| crystal | symmetry | functional | energy of formation [eV per atom] |
|---|---|---|---|
| GaRuNbO6 | P42nm | r2SCAN | -2.05 |
| MgSi3 | P21/m | r2SCAN | -0.01 |